[DD-r2SCANH] GeSe2 (Fdd2): calculated band gap E_g = 2.55 eV; vs measured: GeSe2 (amorphous): optical gap = 2.2 eV (optical absorption)
[SCAN] MoHf2 (Cmcm): density of states N(E) averaged over approximately E_F ± 0.2 eV = 1.034 states/eV per atom
[LDA] CaSr2Se3 (P-3m1): bulk modulus K = 52 GPa
[r2SCAN] AlGe2Sb (I-42d): electron band mass = 0.15 m₀
[PBEsol] InAgAuPd (I-4m2): calculated band gap E_g = 0.00 eV
[r2SCAN] Ni2HfSi2 (I4/mmm): density of states N(E) averaged over approximately E_F ± 0.2 eV = 0.496 states/eV per atom
[r2SCAN+SOC] TaWTi2C4 (R3m): V/N = 10.4 Å³ per atom
[r2SCAN] Cu2AlIr (P4mm): basal-plane ρ_e-ph at 300 K = 6.735 μΩ·cm, phonon-limited resistivity along the c axis at 300 K = 16.54 μΩ·cm, total EPC strength λ = 0.196, electronic mean free path at T = 300 K = 16.45 nm
[HSE06] Ga2MgS3Se (P1): bulk modulus K = 40 GPa
[PBEsol] ordered AlP0.5As0.5 (R3m): calculated band gap E_g = 1.25 eV
[HSE06+BSE] BaAl2S4 (I422): index of refraction n at a wavelength of 589 nm accounting for electron-hole attraction = 2.304
[PBEsol] NiTa5 (P-1): V/N = 16.5 Å³ per atom
[PBEsol] CsRbTe (P4/nmm): C13 = 7.54 GPa, C33 = 28.13 GPa, C44 = 4.00 GPa, VRH Poisson's ratio = 0.298, isotropic aggregate V_P = 2.081 km s⁻¹, polycrystalline transverse sound velocity = 1.115 km s⁻¹
[HSE12s] In2Zn2Sc3Lu (I4mm): V/N = 21.4 Å³ per atom
[r2SCAN+D3(BJ)] Zr3S4Se2 (C2/m) (remark: without LO-TO splitting): top zone-centre optical mode = 321 1/cm
[PET-OMat-S (machine-learned potential)] InNaSeTe (R3m): C44 = 3.46 GPa, VRH Poisson's ratio = 0.361, isotropic aggregate V_P = 2.648 km s⁻¹, polycrystalline transverse sound velocity = 1.235 km s⁻¹, Debye temperature derived from elastic moduli = 124.9 K
[LDA] ordered Si0.5Ge0.25Sn0.25 (Pmm2): formation energy per atom = 0.10 eV atom⁻¹
[r2SCAN] Ta2ZrB (C2/m): V/N = 17.0 Å³ per atom
[TM] Al3Ru2Mg (P4/mmm) (remark: doubtful: it includes the strain energy of another functional's geometry): formation energy per atom = -0.50 eV atom⁻¹
[LDA] Ga3Cd3As3SeS2 (Cm): V/N = 23.6 Å³ per atom
[TM] Bi4As2S3 (P-3m1): electron band mass = 0.11 m₀
[PBEsol] Heusler MgNi2Sb: density of states N(E) averaged over approximately E_F ± 0.2 eV = 0.419 states/eV per atom, average Fermi velocity = 6.289 10⁵ m/s, direction-averaged ω_p = 5.631 eV, bulk resistivity × MFP, directional mean = 10.05 10⁻¹⁶ Ω m²
[PBEsol] Mn3W3Si2 (R32): isotropic aggregate V_P = 6.002 km s⁻¹, polycrystalline transverse sound velocity = 3.170 km s⁻¹, Debye temperature derived from elastic moduli = 452.1 K
[HSE06] SrBa2SeO6 (Fm-3m): calculated band gap E_g = 4.54 eV
[LDA] MoRhCu (Imm2): V/N = 13.1 Å³ per atom
[RPA@r2SCAN] NbLaMg2O6 (R3) (remark: doubtful: it includes the strain energy of another functional's geometry): formation energy per atom = -3.11 eV atom⁻¹
[LDA] Ga2Al2N3As (Cmm2) (remark: doubtful: it includes the strain energy of another functional's geometry): formation energy per atom = -0.68 eV atom⁻¹
[LDA] Pb2ScNaO6 (R3) (remark: doubtful): average ε_∞ = 6.279, polarization-averaged long-wavelength refractive index = 2.506
[LDA] AlGa2AgY (I-4m2): density of states N(E) averaged over approximately E_F ± 0.2 eV = 0.201 states/eV per atom
[MS-PBEl] AuSrP (P-6m2): density of states N(E) averaged over approximately E_F ± 0.2 eV = 0.277 states/eV per atom, average Fermi velocity = 3.916 10⁵ m/s
[HSE06] Ta2As (P-62m): density of states N(E) averaged over approximately E_F ± 0.2 eV = 0.349 states/eV per atom
[PBEsol] Be4TeO3 (Amm2): formation energy per atom = -1.60 eV atom⁻¹